Computed values

Crystal; Space group; System; Functional; Remark; Surface energy [J/m2]
orthorhombic hafnium nickel nitride Hf8Ni4N; Imma; (110) facet, without spin polarization; r²SCAN; perhaps lowered by a distortion; 2.2